First-principles data

Calculations on one impact of a neutral 25 eV Ar atom on CH3-passivated Si(111) surface with every top Si atom bonded to one CH3 (normal incidence, aimed 0.1 Å from the highest Si atom, on a line passing 0.96 Å from H 2.3 Å above the top and 0.99 Å from H 2.3 Å above the top, slab at 0 K, depth measured below the host's highest atom, negative above it) with r²SCAN molecular dynamics (remark: one trajectory, not a mean) yield an instantaneous projectile kinetic energy (t = 112.8 fs) of 0.32 eV, an instantaneous projectile kinetic energy (t = 153.6 fs) of 0.31 eV, an instantaneous projectile kinetic energy (t = 194.1 fs) of 0.32 eV, an instantaneous projectile kinetic energy (t = 234.5 fs) of 0.33 eV and an instantaneous projectile kinetic energy (t = 275.1 fs) of 0.32 eV.